DFT results

a free-standing (011) film of 4 cation layers cut from polar orthorhombic (Pca21) ZrO2, polar axis c, with 3 H2O taken up on each face and 1 × (H⁺ taken off on the positive face and H⁺ added on the negative face) per 38 Å² cell
functional: HSE06 on r2SCAN+rVV10 geometries
remark: not checked against measurements; some molecules are loosely bound and turn easily; sensitive to the arrangement of H
vacuum level (VL) offset of the +P face with respect to the −P face: -0.72 eV

polar o-phase (Pca21) Hf$_{0.5}$Zr$_{0.5}$O$_2$ (101) film with 8 layers of metal ions and vacuum on both sides, polarization along c, alternating Hf/Zr cation planes, biaxially strained by -3%, bare surfaces
functional: HSE06 on r2SCAN+rVV10 geometries
remark: not checked against measurements; it may have no barrier to the lower form; only metastable
vacuum level (VL) offset of the +P face with respect to the −P face: -2.67 eV

(0001)-cut slab of B4 (wurtzite, P63mc) ZnO with 6 cationic layers and vacuum on both sides, 2×2 periodicity, ion pairs adsorbed at 4 per 36 Å², NH$_2$⁻ on the positive side and H⁺ on the negative side
functional: r2SCAN on r2SCAN+rVV10 geometries
remark: not checked against measurements; some molecules are loosely bound and turn easily; sensitive to the arrangement of H
vacuum level (VL) offset of the +P face with respect to the −P face: -0.11 eV